[HSE06 + transition-state theory with a kT/h prefactor] an O vacancy near the interface of monoclinic HfO2(001) on amorphous SiO2, 6.0 Å into the amorphous SiO2 from interface 1, total charge 0, reaction: Si-Si + HF → Si-F + H-Si (remark: one path at one site in one model; not checked against measurements): log10 of the ZPE-corrected forward rate constant in s⁻¹ at 125 °C = -9.5, log10 of the ZPE-corrected forward rate constant in s⁻¹ at 400 °C = -0.1, log10(k_rev/s⁻¹) with zero-point energy correction at 125 °C = -21.9, log10(k_rev/s⁻¹) with zero-point energy correction at 400 °C = -7.4
[RPBE + transition-state theory with a kT/h prefactor] C DB with three Si nearest neighbours near the interface of SiO₂/4H-SiC, polar faces, 0.8 Å into the 4H-SiC from interface 2, the C face, (000-1), of 4H-SiC against SiO2, total charge 0, reaction: C-H → bare C + H in a nearby bond (remark: one path at one site in one model; the same calculation in HSE06 missed its lab check): log10 of the ZPE-corrected forward rate constant in s⁻¹ at 125 °C = -30.1, log10 of the ZPE-corrected forward rate constant in s⁻¹ at 400 °C = -12.3
[r2SCAN + transition-state theory with a kT/h prefactor] N vacancy near the interface of SiO₂ deposited on the polar faces of GaN, 0.7 Å into the GaN from interface 2, the N face, (000-1), of GaN against SiO2, total charge +2, reaction: H in the N vacancy → the vacancy + H on a nearby anion (remark: one path at one site in one model; may include a change elsewhere in the stack; not checked against measurements): log10 of the ZPE-corrected forward rate constant in s⁻¹ at 125 °C = -5.8, log10 of the ZPE-corrected forward rate constant in s⁻¹ at 400 °C = 2.1, log10(k_rev/s⁻¹) with zero-point energy correction at 125 °C = -8.7, log10(k_rev/s⁻¹) with zero-point energy correction at 400 °C = 0.4
[HSE06 + transition-state theory with a kT/h prefactor] a Si dangling bond (backed by two N and one O) near the interface of Si4O5N2 on Si(001), 1.9 Å into the amorphous Si4O5N2 from interface 1, total charge 0, reaction: Si-Cl + H2O → Si-OH + HCl (remark: one path at one site in one model; more than one step, with one saddle converged; not checked against measurements): log10 of the ZPE-corrected forward rate constant in s⁻¹ at 125 °C = -9.7, log10 of the ZPE-corrected forward rate constant in s⁻¹ at 400 °C = -0.2, log10(k_rev/s⁻¹) with zero-point energy correction at 125 °C = -15.2, log10(k_rev/s⁻¹) with zero-point energy correction at 400 °C = -3.5
[r2SCAN + transition-state theory with a kT/h prefactor] a Si dangling bond (backed by two O and one Si) near the interface of SiO2 on Si0.75Ge0.25(110) strained to Si, 1.4 Å into the amorphous SiO2 from interface 1, total charge 0, reaction: Si-F + H2O → Si-OH + HF (remark: one path at one site in one model; an end point may not be fully relaxed; more than one step, with one saddle converged; the reactants have a lower arrangement; not checked against measurements): log10 of the ZPE-corrected forward rate constant in s⁻¹ at 125 °C = 7.3, log10 of the ZPE-corrected forward rate constant in s⁻¹ at 400 °C = 9.8
[r2SCAN + transition-state theory with a kT/h prefactor] a regular Ge-Ge bond near the interface of GeO2 on Ge(001) (model 2), 0.0 Å into the Ge from interface 1, total charge 0, reaction: Ge-Ge + H2O → Ge-OH + H-Ge (remark: one path at one site in one model; the bonds that change differ from those named; not checked against measurements): log10 of the ZPE-corrected forward rate constant in s⁻¹ at 125 °C = -7.3, log10 of the ZPE-corrected forward rate constant in s⁻¹ at 400 °C = 1.2, log10(k_rev/s⁻¹) with zero-point energy correction at 125 °C = 0.7, log10(k_rev/s⁻¹) with zero-point energy correction at 400 °C = 5.9
[r2SCAN + transition-state theory with a kT/h prefactor] regular bond between Si and N near the interface of nitrided SiO₂/Si(110), 0.2 Å into the amorphous SiO2 from interface 1, total charge 0, reaction: Si-N + H2 → Si-H + H-N (remark: one path at one site in one model; may include a change elsewhere in the stack; not checked against measurements): log10 of the ZPE-corrected forward rate constant in s⁻¹ at 125 °C = 0.2, log10 of the ZPE-corrected forward rate constant in s⁻¹ at 400 °C = 5.6, log10(k_rev/s⁻¹) with zero-point energy correction at 125 °C = -8.6, log10(k_rev/s⁻¹) with zero-point energy correction at 400 °C = 0.4
[HSE06 + transition-state theory with a kT/h prefactor] SiO₂ on biaxially strained Si₀.₅Ge₀.₅(001) (in-plane lattice constant of Si), Si dangling bond (backed by two Si and one Ge, a model of the Pb1 centre) near the interface, 1.0 Å into the Si0.5Ge0.5 from interface 1, total charge 0, reaction: Si• + NH3 → Si-NH2 + H (remark: one path at one site in one model; the bonds that change differ from those named; the released atom ends up bonded, not free; not checked against measurements): log10 of the ZPE-corrected forward rate constant in s⁻¹ at 125 °C = -6.8, log10 of the ZPE-corrected forward rate constant in s⁻¹ at 400 °C = 1.5
[r2SCAN + transition-state theory with a kT/h prefactor] regular In–O bond, near-interface, Al₂O₃ on In₀.₅Ga₀.₅As(001) with cation termination, 0.5 Å into the amorphous Al2O3 from interface 1, the upper cation-terminated (001) face of In0.5Ga0.5As against Al2O3, total charge 0, reaction: In-O + H2O → In-OH + H-O (remark: one path at one site in one model; not checked against measurements): log10 of the ZPE-corrected forward rate constant in s⁻¹ at 125 °C = 7.0, log10 of the ZPE-corrected forward rate constant in s⁻¹ at 400 °C = 9.7
[HSE06 + transition-state theory with a kT/h prefactor] O vacancy near the Al₂O₃/Ga-terminated GaSb(001) interface, 0.2 Å into the amorphous Al2O3 from interface 1, the upper cation-terminated (001) face of GaSb against Al2O3, total charge +1, reaction: H in the O vacancy → the vacancy + H on a nearby anion (remark: one path at one site in one model; not checked against measurements): log10 of the ZPE-corrected forward rate constant in s⁻¹ at 125 °C = -9.9, log10 of the ZPE-corrected forward rate constant in s⁻¹ at 400 °C = -0.4
[HISS + transition-state theory with a kT/h prefactor] dangling bond of Si3≡Si• type near the Si(001)/Al₂O₃ interface, 0.5 Å into the Si from interface 2, the lower (001) face of Si against Al2O3, total charge 0, reaction: Si-H → H in one of that atom's back bonds (remark: one path at one site in one model; the same calculation in HSE06 missed its lab check): log10 of the ZPE-corrected forward rate constant in s⁻¹ at 125 °C = -9.8, log10 of the ZPE-corrected forward rate constant in s⁻¹ at 400 °C = -0.3, log10(k_rev/s⁻¹) with zero-point energy correction at 125 °C = 9.1, log10(k_rev/s⁻¹) with zero-point energy correction at 400 °C = 10.9
[HSE06 + transition-state theory with a kT/h prefactor] host nitrogen atom close to the Si₃N₄/Si(001) interface, 2.0 Å into the amorphous Si3N4 from interface 2, total charge +1, reaction: H in a bond of the channel → H on the interface's N (remark: one path at one site in one model; not checked against measurements): log10 of the ZPE-corrected forward rate constant in s⁻¹ at 125 °C = -12.7, log10 of the ZPE-corrected forward rate constant in s⁻¹ at 400 °C = -2.0, log10(k_rev/s⁻¹) with zero-point energy correction at 125 °C = -9.0, log10(k_rev/s⁻¹) with zero-point energy correction at 400 °C = 0.2
[HSE06 + transition-state theory with a kT/h prefactor] an O vacancy near the interface of monoclinic ZrO2(001) on amorphous SiO2, 0.2 Å into the monoclinic ZrO2 from interface 1, total charge 0, reaction: the O vacancy + H2 → 2 H on its cations (remark: one path at one site in one model; not checked against measurements): log10 of the ZPE-corrected forward rate constant in s⁻¹ at 125 °C = 3.4, log10 of the ZPE-corrected forward rate constant in s⁻¹ at 400 °C = 7.5, log10(k_rev/s⁻¹) with zero-point energy correction at 125 °C = -7.4, log10(k_rev/s⁻¹) with zero-point energy correction at 400 °C = 1.1
[HSE06 + transition-state theory with a kT/h prefactor] V_O near the Al₂O₃/4H-SiC(0001) interface, 0.8 Å into the amorphous Al2O3 from interface 1, the Si face, (0001), of 4H-SiC against Al2O3, total charge +2, reaction: H in the O vacancy + H on a nearby anion → the vacancy + H2 (remark: one path at one site in one model; not checked against measurements): log10 of the ZPE-corrected forward rate constant in s⁻¹ at 125 °C = 4.3, log10 of the ZPE-corrected forward rate constant in s⁻¹ at 400 °C = 8.1, log10(k_rev/s⁻¹) with zero-point energy correction at 125 °C = 8.6, log10(k_rev/s⁻¹) with zero-point energy correction at 400 °C = 10.6
[HISS + transition-state theory with a kT/h prefactor] an As dangling bond (backed by two Ga and one Al) near the interface of Al2O3 on As-terminated GaAs(001), 1.0 Å into the GaAs from interface 2, the lower As-terminated (001) face of GaAs against Al2O3, total charge +1, reaction: among the atoms of As-H, a step that breaks As-H and forms As-H and As-As (remark: one path at one site in one model; a more direct path may be much lower; not checked against measurements): log10 of the ZPE-corrected forward rate constant in s⁻¹ at 125 °C = -2.3, log10 of the ZPE-corrected forward rate constant in s⁻¹ at 400 °C = 4.1
[HISS + transition-state theory with a kT/h prefactor] a regular Ga-O bond near the interface of Al2O3 on GaN(0001), 0.1 Å into the amorphous Al2O3 from interface 1, the Ga face, (0001), of GaN against Al2O3, total charge 0, reaction: among the atoms of Ga-O + HF, a step that breaks Ga-O, Al-F, O-H and Al-F and forms Ga-F, O-H, O-Al and O-Al (remark: one path at one site in one model; a more direct path may be much lower; not checked against measurements): log10 of the ZPE-corrected forward rate constant in s⁻¹ at 125 °C = -13.3, log10 of the ZPE-corrected forward rate constant in s⁻¹ at 400 °C = -2.4, log10(k_rev/s⁻¹) with zero-point energy correction at 125 °C = 2.8, log10(k_rev/s⁻¹) with zero-point energy correction at 400 °C = 7.2
[HISS + transition-state theory with a kT/h prefactor] oxygen vacancy near the Al₂O₃/Al₀.₂₅Ga₀.₇₅N(0001) interface, 4.7 Å into the amorphous Al2O3 from interface 2, the N face, (000-1), of Al0.25Ga0.75N against Al2O3, total charge +1, reaction: H in the O vacancy → the vacancy + H on a nearby anion (remark: one path at one site in one model; not checked against measurements): log10 of the ZPE-corrected forward rate constant in s⁻¹ at 125 °C = -29.8, log10 of the ZPE-corrected forward rate constant in s⁻¹ at 400 °C = -12.1, log10(k_rev/s⁻¹) with zero-point energy correction at 125 °C = 10.4, log10(k_rev/s⁻¹) with zero-point energy correction at 400 °C = 11.7
[HISS + transition-state theory with a kT/h prefactor] near-interface V_O in a HfO₂/SiO₂/Si(110) heterostructure, 4.8 Å into the amorphous HfO2 from interface 2, the first interface of SiO2 with HfO2, total charge +1, reaction: H in the O vacancy → the vacancy + H on a nearby anion (remark: one path at one site in one model; not checked against measurements): log10 of the ZPE-corrected forward rate constant in s⁻¹ at 125 °C = -24.8, log10 of the ZPE-corrected forward rate constant in s⁻¹ at 400 °C = -9.2